Calculated properties

Formula & Space group & Case & lab value & Theory & Remark & Result \\
\hline
Ag2BeSiO4 & Pc & temperature: 300 & - & Boltzmann equation in the hybrid HSE06 & - & average lattice thermal conductivity at 300 K (HSE06) 2.61 W/m-K; HSE06 Boltzmann-transport lattice thermal conductivity κ$_{l}$ along the poorest-conducting direction at 300 K 2.43 W/m-K; κ$_{L}$,max/κ$_{L}$,min at 300 K (HSE06, BTE) 1.12; average frequency-normalised phonon broadening at 300 K at the HSE06 level 3.9 %; relative coherence contribution to the lattice thermal conductivity at 300 K (BTE, HSE06) 19.78 % \\
copper tantalum oxide (CuTaO$_{3}$) & R$\bar{3}$c, #167 & temperature: 300 & - & Boltzmann equation in the hybrid HSE06 & - & average lattice thermal conductivity at 300 K (HSE06) 5.67 W/m-K; HSE06 Boltzmann-transport lattice thermal conductivity κ$_{l}$ along the poorest-conducting direction at 300 K 5.36 W/m-K; κ$_{L}$,max/κ$_{L}$,min at 300 K (HSE06, BTE) 1.18; average frequency-normalised phonon broadening at 300 K at the HSE06 level 4.0 %; relative coherence contribution to the lattice thermal conductivity at 300 K (BTE, HSE06) 10.42 % \\
CuCsPTe$_{2}$Se & P2$_{1}$/c, #14 & temperature: 300 & - & Boltzmann equation in the hybrid HSE06 & - & average lattice thermal conductivity at 300 K (HSE06) 0.27 W/m-K; HSE06 Boltzmann-transport lattice thermal conductivity κ$_{l}$ along the poorest-conducting direction at 300 K 0.16 W/m-K; κ$_{L}$,max/κ$_{L}$,min at 300 K (HSE06, BTE) 2.44; mean frequency-normalised phonon linewidth at 300 K from HSE06 Boltzmann transport 5.20 %; relative coherence contribution to the lattice thermal conductivity at 300 K (BTE, HSE06) 35.00 % \\
Ga$_{2}$ZnGeP$_{4}$ & I$\bar{4}$, #82 & temperature: 300 & - & Boltzmann equation in the hybrid HSE06 & - & average lattice thermal conductivity at 300 K (HSE06) 60.7 W/m-K; HSE06 Boltzmann-transport lattice thermal conductivity κ$_{l}$ along the poorest-conducting direction at 300 K 57.64 W/m-K; κ$_{L}$,max/κ$_{L}$,min at 300 K (HSE06, BTE) 1.08; mean frequency-normalised phonon linewidth at 300 K from HSE06 Boltzmann transport 0.55 %; relative coherence contribution to the lattice thermal conductivity at 300 K (BTE, HSE06) 0.22 % \\
ZnMn2WN4 & I-4 & temperature: 300 & - & Boltzmann equation in the hybrid HSE06 & without scattering by spins & average lattice thermal conductivity at 300 K (HSE06) 33.1 W/m-K; HSE06 Boltzmann-transport lattice thermal conductivity κ$_{l}$ along the poorest-conducting direction at 300 K 31.76 W/m-K; κ$_{L}$,max/κ$_{L}$,min at 300 K (HSE06, BTE) 1.06 \\
copper palladium oxide (CuPd$_{3}$O$_{4}$) & Cmmm, #65 & temperature: 300 & - & Boltzmann equation in the hybrid HSE06 & without scattering by spins & average lattice thermal conductivity at 300 K (HSE06) 86.1 W/m-K; HSE06 Boltzmann-transport lattice thermal conductivity κ$_{l}$ along the poorest-conducting direction at 300 K 77.33 W/m-K; κ$_{L}$,max/κ$_{L}$,min at 300 K (HSE06, BTE) 1.29 \\
CuPdO2 & Pmna & temperature: 300 & - & Boltzmann equation in the hybrid HSE06 & without scattering by spins & average lattice thermal conductivity at 300 K (HSE06) 74.5 W/m-K; HSE06 Boltzmann-transport lattice thermal conductivity κ$_{l}$ along the poorest-conducting direction at 300 K 71.62 W/m-K; κ$_{L}$,max/κ$_{L}$,min at 300 K (HSE06, BTE) 1.09 \\
CuZn2GaS4 & I-42m & temperature: 300 & - & Boltzmann equation in the hybrid HSE06 & - & average lattice thermal conductivity at 300 K (HSE06) 14.7 W/m-K; HSE06 Boltzmann-transport lattice thermal conductivity κ$_{l}$ along the poorest-conducting direction at 300 K 14.38 W/m-K; κ$_{L}$,max/κ$_{L}$,min at 300 K (HSE06, BTE) 1.07; mean frequency-normalised phonon linewidth at 300 K from HSE06 Boltzmann transport 2.59 %; relative coherence contribution to the lattice thermal conductivity at 300 K (BTE, HSE06) 1.50 % \\
chalcopyrite BeSiN2 & I-42d & temperature: 300 & - & Boltzmann equation in the hybrid HSE06 & - & average lattice thermal conductivity at 300 K (HSE06) 190.0 W/m-K; HSE06 Boltzmann-transport lattice thermal conductivity κ$_{l}$ along the poorest-conducting direction at 300 K 175.97 W/m-K; κ$_{L}$,max/κ$_{L}$,min at 300 K (HSE06, BTE) 1.23; mean frequency-normalised phonon linewidth at 300 K from HSE06 Boltzmann transport 0.14 %; relative coherence contribution to the lattice thermal conductivity at 300 K (BTE, HSE06) 0.38 % \\
copper tantalum oxide (Cu$_{3}$Ta$_{7}$O$_{19}$) & P$\bar{1}$, #2 & temperature: 300 & - & Boltzmann equation in the hybrid HSE06 & - & average lattice thermal conductivity at 300 K (HSE06) 3.37 W/m-K; HSE06 Boltzmann-transport lattice thermal conductivity κ$_{l}$ along the poorest-conducting direction at 300 K 2.72 W/m-K; κ$_{L}$,max/κ$_{L}$,min at 300 K (HSE06, BTE) 1.50; average frequency-normalised phonon broadening at 300 K at the HSE06 level 2.8 %; relative coherence contribution to the lattice thermal conductivity at 300 K (BTE, HSE06) 22.58 % \\
lutetium molybdenum oxide (Lu$_{2}$MoO$_{6}$) & P2/c, #13 & temperature: 300 & - & Boltzmann equation in the hybrid HSE06 & - & average lattice thermal conductivity at 300 K (HSE06) 3.72 W/m-K; HSE06 Boltzmann-transport lattice thermal conductivity κ$_{l}$ along the poorest-conducting direction at 300 K 3.21 W/m-K; κ$_{L}$,max/κ$_{L}$,min at 300 K (HSE06, BTE) 1.38; average frequency-normalised phonon broadening at 300 K at the HSE06 level 2.5 %; relative coherence contribution to the lattice thermal conductivity at 300 K (BTE, HSE06) 14.40 % \\
silver zinc phosphide (Ag$_{4}$ZnP$_{12}$) & P2$_{1}$, #4 & temperature: 300 & - & Boltzmann equation in the hybrid HSE06 & - & average lattice thermal conductivity at 300 K (HSE06) 1.09 W/m-K; HSE06 Boltzmann-transport lattice thermal conductivity κ$_{l}$ along the poorest-conducting direction at 300 K 0.58 W/m-K; κ$_{L}$,max/κ$_{L}$,min at 300 K (HSE06, BTE) 2.50; mean frequency-normalised phonon linewidth at 300 K from HSE06 Boltzmann transport 2.42 %; relative coherence contribution to the lattice thermal conductivity at 300 K (BTE, HSE06) 16.90 % \\
Ge$_{2}$VO$_{6}$ & P4$_{2}$/mnm, #136 & temperature: 300 & - & Boltzmann equation in the hybrid HSE06 & without scattering by spins & average lattice thermal conductivity at 300 K (HSE06) 25.2 W/m-K; HSE06 Boltzmann-transport lattice thermal conductivity κ$_{l}$ along the poorest-conducting direction at 300 K 21.96 W/m-K; κ$_{L}$,max/κ$_{L}$,min at 300 K (HSE06, BTE) 1.44 \\
LiCaN & Pna21 & temperature: 300 & - & Boltzmann equation in the hybrid HSE06 & - & average lattice thermal conductivity at 300 K (HSE06) 1.95 W/m-K; HSE06 Boltzmann-transport lattice thermal conductivity κ$_{l}$ along the poorest-conducting direction at 300 K 1.32 W/m-K; κ$_{L}$,max/κ$_{L}$,min at 300 K (HSE06, BTE) 1.86; mean frequency-normalised phonon linewidth at 300 K from HSE06 Boltzmann transport 4.24 %; relative coherence contribution to the lattice thermal conductivity at 300 K (BTE, HSE06) 31.57 % \\
cesium telluride (Cs$_{2}$Te$_{3}$) & Cmc2$_{1}$, #36 & temperature: 300 & - & Boltzmann equation in the hybrid HSE06 & - & average lattice thermal conductivity at 300 K (HSE06) 0.26 W/m-K; HSE06 Boltzmann-transport lattice thermal conductivity κ$_{l}$ along the poorest-conducting direction at 300 K 0.24 W/m-K; κ$_{L}$,max/κ$_{L}$,min at 300 K (HSE06, BTE) 1.25; mean frequency-normalised phonon linewidth at 300 K from HSE06 Boltzmann transport 5.91 %; relative coherence contribution to the lattice thermal conductivity at 300 K (BTE, HSE06) 26.75 % \\
calcite-type FeBO3 & R-3c & temperature: 300 & - & Boltzmann equation in the hybrid HSE06 & without scattering by spins & average lattice thermal conductivity at 300 K (HSE06) 14.6 W/m-K; HSE06 Boltzmann-transport lattice thermal conductivity κ$_{l}$ along the poorest-conducting direction at 300 K 13.90 W/m-K; κ$_{L}$,max/κ$_{L}$,min at 300 K (HSE06, BTE) 1.08 \\
ceria (CeO$_{2}$) & - & temperature: 300 & thermal conductivity 11.5 W/(m K) (ceramic, 311 K, bulk density 6.20 g/cm3, not fully dense) & Boltzmann equation in the hybrid HSE06 & - & average lattice thermal conductivity at 300 K (HSE06) 13.4 W/m-K; HSE06 Boltzmann-transport lattice thermal conductivity κ$_{l}$ along the poorest-conducting direction at 300 K 13.37 W/m-K; κ$_{L}$,max/κ$_{L}$,min at 300 K (HSE06, BTE) 1.00; mean frequency-normalised phonon linewidth at 300 K from HSE06 Boltzmann transport 2.40 %; relative coherence contribution to the lattice thermal conductivity at 300 K (BTE, HSE06) 4.19 % \\
GaAlF6 & P312 & temperature: 300 & - & Boltzmann equation in the hybrid HSE06 & - & average lattice thermal conductivity at 300 K (HSE06) 14.3 W/m-K; HSE06 Boltzmann-transport lattice thermal conductivity κ$_{l}$ along the poorest-conducting direction at 300 K 12.16 W/m-K; κ$_{L}$,max/κ$_{L}$,min at 300 K (HSE06, BTE) 1.52; mean frequency-normalised phonon linewidth at 300 K from HSE06 Boltzmann transport 1.28 %; relative coherence contribution to the lattice thermal conductivity at 300 K (BTE, HSE06) 2.10 % \\
beryllium tungsten oxide (Be$_{4}$WO$_{7}$) & F$\bar{4}$3m, #216 & temperature: 300 & - & Boltzmann equation in the hybrid HSE06 & - & average lattice thermal conductivity at 300 K (HSE06) 40.3 W/m-K; HSE06 Boltzmann-transport lattice thermal conductivity κ$_{l}$ along the poorest-conducting direction at 300 K 40.30 W/m-K; κ$_{L}$,max/κ$_{L}$,min at 300 K (HSE06, BTE) 1.00; mean frequency-normalised phonon linewidth at 300 K from HSE06 Boltzmann transport 0.60 %; relative coherence contribution to the lattice thermal conductivity at 300 K (BTE, HSE06) 2.00 % \\
lithium vanadium ruthenium silicide (LiVRuSi) & F$\bar{4}$3m, #216 & temperature: 300 & - & Boltzmann equation in the hybrid HSE06 & - & average lattice thermal conductivity at 300 K (HSE06) 35.4 W/m-K; HSE06 Boltzmann-transport lattice thermal conductivity κ$_{l}$ along the poorest-conducting direction at 300 K 35.38 W/m-K; κ$_{L}$,max/κ$_{L}$,min at 300 K (HSE06, BTE) 1.00; mean frequency-normalised phonon linewidth at 300 K from HSE06 Boltzmann transport 0.30 %; relative coherence contribution to the lattice thermal conductivity at 300 K (BTE, HSE06) 1.03 % \\
wurtzite ZnS & P63mc & temperature: 300 & ZnS (cubic, F-43m): thermal conductivity 0.27 W/(cm K) (300 K) & Boltzmann equation in the hybrid HSE06 & - & average lattice thermal conductivity at 300 K (HSE06) 35.9 W/m-K; HSE06 Boltzmann-transport lattice thermal conductivity κ$_{l}$ along the poorest-conducting direction at 300 K 35.60 W/m-K; κ$_{L}$,max/κ$_{L}$,min at 300 K (HSE06, BTE) 1.03; mean frequency-normalised phonon linewidth at 300 K from HSE06 Boltzmann transport 1.91 %; relative coherence contribution to the lattice thermal conductivity at 300 K (BTE, HSE06) 0.20 % \\
Cs$_{2}$RbCa$_{2}$Mo$_{2}$O$_{12}$As & C2/c, #15 & temperature: 300 & - & Boltzmann equation in the hybrid HSE06 & - & average lattice thermal conductivity at 300 K (HSE06) 0.72 W/m-K; HSE06 Boltzmann-transport lattice thermal conductivity κ$_{l}$ along the poorest-conducting direction at 300 K 0.58 W/m-K; κ$_{L}$,max/κ$_{L}$,min at 300 K (HSE06, BTE) 1.52; mean frequency-normalised phonon linewidth at 300 K from HSE06 Boltzmann transport 5.56 %; relative coherence contribution to the lattice thermal conductivity at 300 K (BTE, HSE06) 48.64 % \\
2H-NbLiSe$_{2}$ & - & temperature: 300 & - & Boltzmann equation in the hybrid HSE06 & - & average lattice thermal conductivity at 300 K (HSE06) 9.3 W/m-K; HSE06 Boltzmann-transport lattice thermal conductivity κ$_{l}$ along the poorest-conducting direction at 300 K 2.51 W/m-K; κ$_{L}$,max/κ$_{L}$,min at 300 K (HSE06, BTE) 5.06; mean frequency-normalised phonon linewidth at 300 K from HSE06 Boltzmann transport 2.08 %; relative coherence contribution to the lattice thermal conductivity at 300 K (BTE, HSE06) 1.27 % \\
GeS$_{2}$ & I$\bar{4}$2d, #122 & temperature: 300 & - & Boltzmann equation in the hybrid HSE06 & - & average lattice thermal conductivity at 300 K (HSE06) 7.8 W/m-K; HSE06 Boltzmann-transport lattice thermal conductivity κ$_{l}$ along the poorest-conducting direction at 300 K 7.20 W/m-K; κ$_{L}$,max/κ$_{L}$,min at 300 K (HSE06, BTE) 1.24; mean frequency-normalised phonon linewidth at 300 K from HSE06 Boltzmann transport 0.64 %; relative coherence contribution to the lattice thermal conductivity at 300 K (BTE, HSE06) 1.05 % \\